DFT results

crystal & system & method & remark & result \\
\hline
N replacing O near the interface of an amorphous Al2O3 layer on amorphous In3GaZn2O8 & 2.4 Å into the amorphous In3GaZn2O8 from interface 1, at a site bonded to 2 Ga + 1 Zn & HSE06 & one site in one model; the glass itself may hold the carrier; includes a wider rearrangement of the stack; not converged with the cell's size; its depth differs with its charge; this method missed its lab check & trap energy ET − EV for the +5/0 transition, with respect to the a-In3GaZn2O8 valence band 1.87 eV; EC − Et (+5/0, a-In3GaZn2O8) 0.39 eV; trap energy ET − EV for the +5/0 transition, with respect to the a-Al2O3 valence band 1.72 eV; EC − Et (+5/0, a-Al2O3) 3.72 eV \\
near-interfacial O_i defect in an a-HfO2/a-In3GaZn2O8 stack & 5.1 Å into the amorphous HfO2 from interface 1, bonded to 2 Hf + 1 O at charge 0, bonded to 3 Hf at charge -2 & HSE06 & one site in one model; a metastable level; includes a wider rearrangement of the stack; this method missed its lab check & trap energy ET − EV for the 0/-1 transition, with respect to the a-In3GaZn2O8 valence band 1.36 eV; EC − Et (0/-1, a-In3GaZn2O8) 0.91 eV; trap energy ET − EV for the 0/-1 transition, with respect to the a-HfO2 valence band 1.82 eV; EC − Et (0/-1, a-HfO2) 3.73 eV; trap energy ET − EV for the -1/-2 transition, with respect to the a-In3GaZn2O8 valence band 0.94 eV; EC − Et (-1/-2, a-In3GaZn2O8) 1.33 eV \\